Compound, Space group, System, Method, Result
monoclinic HfO2, P21/c, N on O's site next to a vacancy of O, HSE06, total magnetic moment in charge state +4 1 μ_B; total magnetic moment in charge state +3 0 μ_B; total magnetic moment in charge state +1 0 μ_B; total magnetic moment in charge state 0 1 μ_B; total magnetic moment in charge state -1 0 μ_B; total magnetic moment in charge state -2 1 μ_B
2H-MoS2, P63/mmc, O on S's site next to W on Mo's site, HSE06, total magnetic moment in charge state 0 0 μ_B
diamond cubic Si, -, Ge on a lattice site neighboring an interstitial Na atom, HSE06, total magnetic moment in charge state +1 0 μ_B
cubic Y₂O₃, #206, Hf incorporated on the Y sublattice neighboring the O self-interstitial, HSE06, total magnetic moment in charge state +2 1 μ_B; total magnetic moment in charge state +1 0 μ_B; total magnetic moment in charge state -1 0 μ_B; total magnetic moment in charge state -2 1 μ_B